## TaFeOsAl (space group F-43m)
r²SCAN shifted to the HSE06 gap results
direct optical absorption coefficient α at λ = 589 nm: 25 per μm
ideal PCE at 0.5 μm absorber thickness (direct transitions only): 23.1 %

## Ag3VTe4 (space group P-43m)
r²SCAN+rVV10 shifted to the HSE06 gap results
direct optical absorption coefficient α at λ = 589 nm: 29 per μm
ideal PCE at 0.5 μm absorber thickness (direct transitions only): 20.1 %